HfSi3S8 [C2/m]; HSE06@PBE; theoretical band gap: 1.18 eV